m-ZrO2, oxygen-site selenium, q = -1, S = 1/2, 3-fold coordinated O site with a mean Zr–O distance of 2.09 Å, approximate C1 symmetry / DD-PBE0 on HSE06 geometries / total spin population on the O atoms: 0.28 electrons / total spin population on the Se atoms: 0.01 electrons / total spin population on the Zr atoms: 0.71 electrons